{"compound": "reaction Ru(acac)* + H* → Ru* + Hacac* on Ru(0001)", "system": "Hacac: acetylacetone (enol), acac: acetylacetonate", "method": "non-spin-polarized r2SCAN+rVV10//rev-vdW-DF2", "remark": "the same calculation in rev-vdW-DF2 missed its lab check; these minima needn't be the lowest", "forward reaction barrier relative to the local minimum directly before the TS [eV]": 1.462, "reverse reaction barrier, Eb,rev, from the minimum reached by downhill relaxation from the TS to the product side [eV]": 0.253}